Calculated properties

According to B2GP-PLYP-D3(BJ)//ωB97X-D3(BJ), the gas-phase reaction e + CFClBr → CClBr + F⁺ + 2e (remark: not checked against measurements) has a thermodynamic threshold (T = 0 K) of 21.58 eV.
According to ωB97M-V//ωB97X-D3(BJ), the gas-phase dissociative electron attachment e⁻ + SiBr(NMe2) → Si(NMe2)⁻ + Br (remark: not checked against measurements; a ground state's spin is unsure) has a thermodynamic threshold (T = 0 K) of 3.77 eV.
At the CCSD(T)//ωB97X-D3(BJ) level, the gas-phase DEA reaction Zr(O)H2 + e⁻ → ZrH2 + O⁻ (remark: not checked against measurements; some of this molecule's thresholds have a large triples correction) shows a thermodynamic threshold (T = 0 K) of 6.70 eV.
At the B2GP-PLYP-D3(BJ)//ωB97X-D3(BJ) level, dissociative electron ionisation of an isolated Ni(CO)2(PH3) molecule into Ni(CO)2⁺, neutral PH3 and 2 outgoing electrons (remark: not checked against measurements; the double hybrid and the other functionals disagree) shows a thermodynamic threshold (T = 0 K) of 10.46 eV.